crystal & space group & theory & bulk elastic modulus [GPa] \\
\hline
Ti4InAlN2 & #164 & r2SCAN+rVV10 & 165 \\